Computed values

According to r²SCAN+rVV10, LiCl [P6$_3$mc, hexagonal] has a crystal density of 1.75 g/cm3, a decomposition energy (negative if stable) of 19 meV atom⁻¹ and a cohesive energy of the solid of 3.57 eV per atom. Experimentally, LiCl (Fm-3m) has a cohesive energy of 162.6 kcal/mol (298 K). Experimentally, LiCl (rock salt, Fm-3m) has a density of 2.068 g/cm³ (295 K, X-ray density).
At the PBE level, Mg$_3$TeO$_6$ [R3, rhombohedral] shows a crystal density of 4.48 g/cm3 and a cohesive energy of the solid of 4.65 eV per atom. As measured, Mg3TeO6 (rhombohedral Mg3TeO6 type, R-3) has a density of 4.47 g/cm³ (X-ray density).
At the r2SCAN level, VCr [Cmmm, orthorhombic] (spin-restricted) shows a crystal density of 7.03 g/cm3, a cohesive energy of the solid of 4.00 eV per atom and an electronic density of states at the Fermi level N(E$_F$) of 0.92 per eV per atom.
At the r2SCAN level, ordered Cs$_{0.5}$Rb$_{0.5}$Au [Fm$\bar{3}$m, cubic] shows a crystal density of 6.90 g/cm3, a decomposition energy (negative if stable) of 20 meV atom⁻¹ and a cohesive energy of the solid of 2.39 eV per atom.
At the r2SCAN level, Ni3BiSbSe2 [R-3m] shows a crystal density of 8.45 g/cm3, a cohesive energy of the solid of 3.56 eV per atom and an electronic density of states at the Fermi level N(E$_F$) of 0.42 per eV per atom.
At the r2SCAN level, K3Cr4S8 [R3m] shows a crystal density of 3.03 g/cm3, a decomposition energy (negative if stable) of 22 meV atom⁻¹, a cohesive energy of the solid of 3.85 eV per atom and an electronic density of states at the Fermi level N(E$_F$) of 0.43 per eV per atom.
According to r²SCAN+U, delafossite AgFeO$_2$ [R$\bar{3}$m, rhombohedral] has a crystal density of 6.51 g/cm3 and a decomposition energy (negative if stable) of -30 meV atom⁻¹. In experiments on it, the density is 6.39 g/cm³ (delafossite, single crystal, Berman balance in toluene).
According to PBE, Sr$_4$Hf$_3$O$_{10}$ [I4/mmm, tetragonal] has a crystal density of 6.89 g/cm3, a decomposition energy (negative if stable) of 30 meV atom⁻¹ and a cohesive energy of the solid of 6.58 eV per atom.